First-principles data

PBEsol predicts that ordered In0.25Al0.5Ga0.25As0.75Sb0.25 (P1, no. 1) (P1 ordering, 54% unlike pairs) (remark: doubtful: it relaxed to a cell whose proportions differ from the given one's by over 8%) has a formation enthalpy of -0.27 eV/atom.
PBE+U predicts that Na3V3CrO8 (C2/m, no. 12) has a formation enthalpy of -2.35 eV/atom.
PBEsol predicts that PtCo2Si6 (Immm) (remark: doubtful: it includes the strain energy of another functional's geometry) has a formation enthalpy of -0.56 eV/atom.
PBE+U predicts that NaBaCrF6 (P-31c, no. 163) has a formation enthalpy of -3.49 eV/atom.
vdW-DF-cx predicts that KLuIrO4 (I4mm, no. 107) has a formation enthalpy of -1.94 eV/atom.
r²SCAN+rVV10+SOC gives ordered Sn0.375Ge0.375Si0.25 (P3m1, no. 156) a formation enthalpy of 0.09 eV/atom.
PBE gives Cr3ReSi4 (R3, no. 146) (remark: doubtful) a formation enthalpy of -0.30 eV/atom.
PBE gives Ag2SeP (R-3m) a formation enthalpy of 0.21 eV/atom.
PBE gives PbCdS2 (Pmn21) a formation enthalpy of -0.53 eV/atom.
LAK gives Ti2NbVSi8 (C222, no. 21) (remark: doubtful: it includes the strain energy of another functional's geometry) a formation enthalpy of -0.41 eV/atom.
PBE gives Sn4CdSTe4 (R3m, no. 160) a formation enthalpy of -0.29 eV/atom.
PET-MAD-S 1.6 (machine-learned potential) gives ordered In0.5Ga0.5As0.5Sb0.5 (Pmm2, no. 25) a formation enthalpy of -0.28 eV/atom.